Simulation summary

Calculations on Ni2CoTa (Amm2) (-1.5% biaxial strain in the (001) plane) with CHGNet 0.3.0 (machine-learned potential) yield an energy relative to the unstrained cell of 2.355 meV/atom and a mean in-plane stress, positive in tension of -2.101 GPa.

With ADP (force field), we obtain for Nb (Im-3m) (+0.8% biaxial strain in the (110) plane) an energy relative to the unstrained cell of 1.580 meV/atom and a mean in-plane stress, positive in tension of 1.761 GPa.

With MACE-MPA-0 (machine-learned potential), we obtain for Cu7Ag (P-6m2) (-1.5% biaxial strain in the (10-10) plane) an energy relative to the unstrained cell of 3.352 meV/atom and a mean in-plane stress, positive in tension of -2.818 GPa.

With r2SCAN meta-GGA, we obtain for GeSi4C2 (R3m) (+1.5% biaxial strain in the (0001) plane) (remark: doubtful) an energy relative to the unstrained cell of 4.019 meV/atom.